First-principles data

* PtZnSb [F-43m]: r²SCAN bulk elastic modulus 122 GPa
* Ag8Hg4NiGe3O16 [P1]: r²SCAN shear modulus G 18 GPa, elastic modulus 49 GPa
* MgAsSe3 [C2/m]: r2SCAN+rVV10 V/N 25.2 Å³/atom
* rhombohedral Mn3WSe6 [R3], (11-23)-oriented surface: r²SCAN (remark: on the Mn2Se3 side of (11−23), next to Mn and Se) r2SCAN H2(g) dissociative chemisorption barrier 0.796 eV, dissociative chemisorption energy of H2 with fragments on neighbouring sites at the r²SCAN level 0.46 eV, r2SCAN TS energy for H2 dissociation relative to the gas-phase molecule and clean surface 0.80 eV